Calculated properties

an O vacancy near the interface of nitrided SiO2 on Si0.75Ge0.25(110) strained to Si (3.4 Å into the amorphous SiO2 from interface 1, at a site bonded to 2 Si) was studied in r2SCAN (remark: one site in one model; one charge is only metastable; the same calculation in HSE06 missed its lab check), where its transition level above valence band of Si0.75Ge0.25 (+2/+1) equals -0.50 eV, its transition level above valence band of Si0.75Ge0.25 (+2/0) equals -1.27 eV and its transition level above valence band of Si0.75Ge0.25 (+1/0) equals -2.04 eV.
interstitial hydrogen close to the interface of a HfO2/SiO2 bilayer on (001)-oriented Si0.75Ge0.25 biaxially strained to the Si lattice constant (0.0 Å into the Si0.75Ge0.25 from interface 1, the upper (001) face of Si0.75Ge0.25 against SiO2, bonded to 1 Ge + 1 Si at charge +1, bonded to 1 Si at charge -1) was studied in r2SCAN (remark: one site in one model; the same calculation in HSE06 missed its lab check), where its transition level above valence band of Si0.75Ge0.25 (+1/0) equals 0.25 eV and its transition level above valence band of Si0.75Ge0.25 (0/-1) equals 0.47 eV.
B on Si's site with added H near the interface of pseudomorphic Si0.75Ge0.25 on Si(001) (7.6 Å into the Si0.75Ge0.25 from interface 1) was studied in HSE06 (remark: one site in one model; a metastable level; the passivant doesn't stay bonded at the defect; this method missed its lab check), where its transition level above valence band of Si0.75Ge0.25 (-1/-2) equals 0.41 eV.